Simulation summary

Compound & Case & Functional & Remark & Result \\
\hline
clean Pt(111) & one impact of a neutral 14.3 eV Xe atom, impact at 45° to the surface normal on a slab at 0 K, incoming line at perpendicular distances of 0.70 and 1.57 Å from two uppermost Pt atoms, depth positive below the highest host atom and negative above & r²SCAN molecular dynamics & one trajectory, not a mean & kinetic energy of the impinging particle at a simulation time of 90.5 fs 5.99 eV; kinetic energy of the impinging particle at a simulation time of 94.6 fs 4.35 eV; kinetic energy of the impinging particle at a simulation time of 141.6 fs 5.41 eV; kinetic energy of the impinging particle at a simulation time of 187.1 fs 5.59 eV; kinetic energy of the impinging particle at a simulation time of 209.8 fs 5.55 eV; kinetic energy of the impinging particle at a simulation time of 255.5 fs 5.47 eV \\
pristine monoclinic HfO$_{2}$($\bar{1}$11) & one impact of a neutral 25 eV Ar atom, incident along the normal, aimed at a point 0.1 Å from the middle of the widest gap between the top atoms, on a line that passes 0.30 Å from O 2.0 Å below the top and 1.78 Å from Hf 1.5 Å below the top, slab at 0 K, depths below the host's highest atom, negative above it & r²SCAN molecular dynamics & one trajectory, not a mean & kinetic energy of the impinging particle at a simulation time of 1.2 fs 25.04 eV; kinetic energy of the impinging particle at a simulation time of 7.1 fs 24.99 eV; kinetic energy of the impinging particle at a simulation time of 13 fs 24.61 eV; kinetic energy of the impinging particle at a simulation time of 19 fs 23.23 eV; kinetic energy of the impinging particle at a simulation time of 25.4 fs 18.82 eV; kinetic energy of the impinging particle at a simulation time of 33.2 fs 6.98 eV \\
bare Si(100), with buckled dimers (p(2×2)) & one impact of a neutral 15 eV Ar atom, incident along the normal, on a line that passes 1.79 Å from Si at the top and 0.84 Å from Si 1.4 Å below the top, slab at 0 K, depths below the host's highest atom, negative above it & r²SCAN molecular dynamics & one trajectory, not a mean & kinetic energy of the impinging particle at a simulation time of 44.7 fs 7.30 eV; kinetic energy of the impinging particle at a simulation time of 53.8 fs 6.03 eV; kinetic energy of the impinging particle at a simulation time of 84.1 fs 1.95 eV; kinetic energy of the impinging particle at a simulation time of 108.1 fs 1.88 eV; kinetic energy of the impinging particle at a simulation time of 126.1 fs 2.70 eV; kinetic energy of the impinging particle at a simulation time of 162.1 fs 3.07 eV \\
bare W(100) & one impact of a neutral 25 eV He atom, incident along the normal, on a line that passes 1.36 Å from W at the top and 1.23 Å from W 1.5 Å below the top, slab at 0 K, depths below the host's highest atom, negative above it & r²SCAN molecular dynamics & one trajectory, not a mean & kinetic energy of the impinging particle at a simulation time of 12.2 fs 16.68 eV; kinetic energy of the impinging particle at a simulation time of 14.7 fs 12.21 eV; kinetic energy of the impinging particle at a simulation time of 19.1 fs 8.16 eV; kinetic energy of the impinging particle at a simulation time of 27.4 fs 15.76 eV; kinetic energy of the impinging particle at a simulation time of 42.1 fs 13.37 eV; kinetic energy of the impinging particle at a simulation time of 54.6 fs 13.22 eV \\
rearranged amorphous Si$_{3}$N$_{4}$ with NH$_{2}$ and NH groups & one impact of a neutral 25 eV Ar atom, incidence ⊥ surface, N 1.12 Å off the incident axis at depth 4.2 Å, Si 0.41 Å off it at depth 5.2 Å, slab T = 0 K, depth from the top host atom (+ below, − above) & r²SCAN molecular dynamics & the total energy wasn't well conserved; one trajectory, not a mean; a learned potential made the glass & kinetic energy of the impinging particle at a simulation time of 37.5 fs 17.81 eV; kinetic energy of the impinging particle at a simulation time of 41.9 fs 13.27 eV; kinetic energy of the impinging particle at a simulation time of 71.9 fs 3.21 eV; kinetic energy of the impinging particle at a simulation time of 127.4 fs 1.95 eV; kinetic energy of the impinging particle at a simulation time of 184.4 fs 2.96 eV; kinetic energy of the impinging particle at a simulation time of 233.9 fs 3.28 eV \\
(0001) face of graphite & one impact of a neutral 30 eV Ar atom, normal incidence, impact parameters 0.08 and 1.36 Å to two top-layer C atoms, slab at 0 K, depth measured from the topmost host atom, positive inward & r²SCAN molecular dynamics & one trajectory, not a mean & kinetic energy of the impinging particle at a simulation time of 1.1 fs 30.03 eV; kinetic energy of the impinging particle at a simulation time of 6.5 fs 29.78 eV; kinetic energy of the impinging particle at a simulation time of 12 fs 27.65 eV; kinetic energy of the impinging particle at a simulation time of 17.9 fs 18.43 eV; kinetic energy of the impinging particle at a simulation time of 22.5 fs 9.38 eV; kinetic energy of the impinging particle at a simulation time of 29.4 fs 1.98 eV \\